Calculated properties

Calculations on monoclinic K2MnP2S6 (P21/c) with r2SCAN+rVV10 yield a hole effective mass at 4° from [10−1] of 2.6 m₀, a hole effective mass at 17° from [101] of 4.6 m₀ and a mh* (∥ b) of 13 m₀.
With r2SCAN+U, we obtain for tetragonal lithium nickel zirconium oxide Li2NiZrO4 (I-4m2) a m* of holes parallel to the (001) plane of 1.1 m₀ and an effective hole mass along the crystallographic c axis of 4.5 m₀.
With r2SCAN meta-GGA, we obtain for triclinic vanadium dioxyfluoride (P1) a hole effective mass along the a axis of 1.7 m₀.
Calculations on Ca2MnVO7 (Cm) with r2SCAN+U yield a mh* (15° from c*) of 28 m₀ and a mh* (∥ b) of 49 m₀.
Calculations on Ra3In2O5Br2 (I4/mmm) with r2SCAN meta-GGA yield a m* of holes parallel to the (001) plane of 0.63 m₀.
Calculations on tetragonal indium gallium sulfide InGaS2 (I4/mcm) with r2SCAN meta-GGA yield a m* of holes parallel to the (001) plane of 0.38 m₀ and an effective hole mass along the crystallographic c axis of 2.2 m₀.
Calculations on tetragonal rubidium copper titanium sulfide Rb2Cu2TiS4 (P42/mcm) with r2SCAN meta-GGA yield a m* of holes parallel to the (001) plane of 1.2 m₀ and an effective hole mass along the crystallographic c axis of 3.9 m₀.
With r2SCAN meta-GGA, we obtain for rhombohedral barium calcium iridium oxide Ba7CaIr2O12 (R32) a m* of holes parallel to the (001) plane of 3.8 m₀ and an effective hole mass along the crystallographic c axis of 2.1 m₀.
Calculations on monoclinic strontium silver copper fluoride SrAg2CuF6 (P21/c) with r2SCAN meta-GGA yield a mh* (17° from c*) of 13 m₀, a mh* (∥ b) of 16 m₀ and an effective mass of holes at 17° to the a-axis of 23 m₀.
With r2SCAN meta-GGA, we obtain for rhombohedral lead mercury technetium oxide PbHgTc2O8 (R-3m) a m* of holes parallel to the (001) plane of 4.4 m₀ and an effective hole mass along the crystallographic c axis of 1.5 m₀.
With r2SCAN meta-GGA, we obtain for RbGaSiO4 (P31c) a m* of holes parallel to the (001) plane of 7.9 m₀ and an effective hole mass along the crystallographic c axis of 1.7 m₀.
Calculations on alpha-calcium silicon nitride with r2SCAN meta-GGA yield a mh* (∥ b) of 2.1 m₀, an effective hole mass along the crystallographic c axis of 2.4 m₀ and a hole effective mass along the a axis of 11 m₀.